Simulation summary

compound, space group, case, method, remark, result
Zr3Hf3N8, R-3m, -, HSE06@PBE, -, calculated smallest direct gap 2.044 eV
monoclinic AlGa₅As₆, Cm, -, PBE+D3, -, calculated band gap 0.45 eV
orthorhombic Ti₂PbSrO₆, Amm2, -, revPBE, -, calculated smallest direct gap 2.690 eV
CaCl2-type calcium bromide, -, (100)-plane biaxial strain: +2.4%, DFT (PBEsol), without LO-TO splitting, highest zone-center phonon frequency 200 cm-1